Calculated properties

[r2SCAN+U+rVV10] tetragonal Rb2MnCl5 (No. 123): mean atomic volume = 29.5 Å3/atom
[r2SCAN+rVV10] monoclinic MgSiTe3 (No. 12): mean atomic volume = 32.0 Å3/atom
[r2SCAN+rVV10] orthorhombic BaAuBr (No. 62): mean atomic volume = 30.2 Å3/atom
[DFT-PBE] hexagonal SrBiF5 (No. 194): mean atomic volume = 14.9 Å3/atom
[DFT-r2SCAN] trigonal Fe4CuP (No. 164): mean atomic volume = 11.4 Å3/atom
[DFT-r2SCAN] tetragonal CsFeHgAs (No. 129): mean atomic volume = 28.7 Å3/atom
[PBE+U] triclinic Nb2V2O7F5 (No. 1): mean atomic volume = 14.8 Å3/atom
[DFT-PBE] orthorhombic Rb3TlSn4 (No. 40): mean atomic volume = 45.1 Å3/atom
[r2SCAN+rVV10] tetragonal Zr2O3Te (No. 129): mean atomic volume = 15.3 Å3/atom
[DFT-r2SCAN] hexagonal MgB (No. 194): mean atomic volume = 12.6 Å3/atom
[DFT-r2SCAN] monoclinic BaTiS2 (No. 11): mean atomic volume = 24.0 Å3/atom
[r2SCAN+U] Au2AlCrO4 (R-3m): mean atomic volume = 11.6 Å3/atom
[DFT-r2SCAN] rhombohedral Ni2MnIrO6 (No. 146): mean atomic volume = 9.8 Å3/atom
[r2SCAN+D4] triclinic Si4H9Cl5 (No. 1): mean atomic volume = 19.1 Å3/atom
[DFT-r2SCAN] tetragonal LaNi2Si2N (No. 139): mean atomic volume = 14.4 Å3/atom
[DFT-PBE] cubic Rh3Ge (No. 221): mean atomic volume = 14.2 Å3/atom
[DFT-r2SCAN] K2Ge4Se9 (P1): mean atomic volume = 29.0 Å3/atom
[r2SCAN+U] orthorhombic Li3Mn2(PO4)3 (No. 33): mean atomic volume = 11.2 Å3/atom
[r2SCAN+rVV10] Co2HfSi (Pnma): mean atomic volume = 13.1 Å3/atom
[HSEsol] tetragonal ordered Mg0.8Cd0.2Se (No. 82): mean atomic volume = 26.2 Å3/atom
[DFT-r2SCAN] NaLiS (P4/nmm): mean atomic volume = 17.4 Å3/atom
[r2SCAN+rVV10] Cs5Cd2Tl10 (C2/m): mean atomic volume = 38.0 Å3/atom
[r2SCAN+D4] AgS (P-3m1): mean atomic volume = 20.4 Å3/atom
[DFT-r2SCAN] hexagonal Hf2Re3Pt (No. 194): mean atomic volume = 17.1 Å3/atom